DFT results

RhCu in Cm, monoclinic by DFT-LDA => theoretical band gap 0.00 eV
In5Cl9 in R-3c, rhombohedral, -1.2% biaxial strain in the (0001) plane by GGA-PBEsol => strain normal to the (0001) plane 0.735 %
Sn3GePb2 in Imm2, orthorhombic by GGA-PBE (remark: without LO-TO splitting) => top optical phonon 180 cm⁻¹
Sn4Se3S in Pm-3m, +3.6% biaxial strain in the (111) plane by SevenNet-0 (machine-learned potential) => energy relative to the unstrained cell 9.951 meV/atom, mean in-plane stress, positive in tension 1.604 GPa
InGaSSe, isolated sheet, -0.5% biaxial strain in its plane by PBE0@PBE (remark: doubtful) => ionization potential 6.84 eV
NiCuAl in Cm, +1.2% uniaxial strain along [001] by GGA-PBE => lattice constant a 10.58 Å, lattice constant b 2.745 Å, lattice constant c 5.265 Å, density 6.666 g/cm³, mean distance to the nearest neighbour 2.481 Å, shortest distance from Ni to its first shell of neighbours 2.442 Å
Zn4Se3Te in Cm by GGA-PBEsol => energy of formation -0.48 eV per atom
CdZnNbVO7 in P1, triclinic, -3% biaxial strain in the (001) plane, other dimensions held by GGA-PBE => mean electron mass 1.96 electron masses
CaF2-type cobalt disilicide, -3% uniaxial strain along [110] by DFT-LDA (remark: without LO-TO splitting) => top optical phonon 364 cm⁻¹
CdZn5S5Se in P3m1, trigonal by HSE06@PBE => theoretical smallest direct gap 2.184 eV
Na2Au4CdS4 in Ibam, orthorhombic by PET-MAD-S 1.6 (machine-learned potential) => bulk modulus 33 GPa
Ag5In4Sn in Cm, monoclinic, +1% biaxial strain in the (010) plane by r2SCAN meta-GGA => volume 21.8 Å³ per atom
ilmenite cadmium metatitanate by GGA-PBE => mean electron mass 2.19 electron masses
TiHfCN in Cm, monoclinic by r2SCAN meta-GGA => density of states within about 0.4 eV of the Fermi level 0.268 states/eV per atom
KYZr2O6 in Amm2 by GGA-PBE => hole mass (harmonic mean over directions) 1.712 m_e
AgCuAu2Sn2 in Cmcm, orthorhombic, +2.4% biaxial strain in the (001) plane, other dimensions held by r2SCAN meta-GGA => density of states within about 0.4 eV of the Fermi level 0.327 states/eV per atom, mean in-plane stress, positive in tension 4.464 GPa